DFT results

When a Ga atom (neighbours O at 1.85, 1.87 and 1.89 Å; H at 1.63 Å; nearest metal Ga at 2.81 Å; 1.63 Å from the defect) at an O vacancy holding one H (charge +1; as H on metal; the missing O was bonded to 1 Ga and 2 Zn; nearest metals Ga at 1.8 Å, Zn at 2.1 Å, Zn at 2.8 Å, In at 3.1 Å and Ga at 3.7 Å) in InGaZnO4 in a low-density amorphous state at 4.75 g/cm³ is calculated with r2SCAN (remark: such values missed their lab check; a learned potential made the glass; the sign means little, as η is near 1), the quadrupole coupling C_Q of ⁷¹Ga is 18.3 MHz and the field-gradient asymmetry η is 0.88.